First-principles data

cubic ordered Sn$_{0.125}$Si$_{0.375}$Ge$_{0.5}$ (space group P$\bar{4}$3m)
functional: revPBE
mixing enthalpy with respect to F$\bar{4}$3m SiGe and F$\bar{4}$3m SnGe: 41.60 meV atom⁻¹

tetragonal ordered Sn$_{0.25}$Si$_{0.25}$Ge$_{0.5}$ (space group P$\bar{4}$m2)
functional: SCAN
mixing enthalpy with respect to F$\bar{4}$3m SiGe and F$\bar{4}$3m SnGe: 49.05 meV atom⁻¹